Simulation summary

Q: What does ΔSCF r2SCAN with transition dipole from the orbitals give for the −1 charge state of NV in diamond at a lattice strain of (−0.8, −0.8, −0.4)%?
A: The τ_rad is 19.4 ns.

Q: What does r2SCAN ΔSCF energy and orbital transition dipole, with a fixed refractive index give for strained hBN:C [ε = (−0.5, +2)%, C_B at (0,0), (0,1), (1,0), (1,1) and C_N at (0,-1), (0,0), (1,-1), (1,0)]?
A: The τ_rad is 3.31 ns.

Q: What does ΔSCF r2SCAN with transition dipole from the orbitals give for the NV⁻ center in 3C-SiC with two Ge cap atoms and C at the back site under (−2, −2, +0.5)% strain?
A: The τ_rad is 37.6 ns.

Task: estimate the ΔSCF r2SCAN with transition dipole from the orbitals result for neutral OV in zinc-blende SiC at a lattice strain of (+0.3, +0.3, −1)%.
Answer: τ_rad 29.4 ns